* RuIr in P-6m2, (11-20) surface, 8.1 Å film: PW91 (remark: doubtful: it includes the strain energy of another functional's geometry) surface energy 3.49 J m⁻²
* α-cristobalite O$_2$Si (001) surface, 7.1 Å thin film: PBEsol valence band maximum below the vacuum level 8.14 eV [expt.: O2Si (amorphous): ionisation energy 9.4 eV]
* AgAl$_5$ (001) surface in P2/m, No. 10, 20.8 Å thin film: LDA average nearest-neighbour interatomic distance 2.778 Å, film thickness measured between the outermost atomic centers 18.35 Å, minimum nearest-neighbour distance 2.734 Å
* K3P in P63/mmc: PW91 calculated bandgap 0.23 eV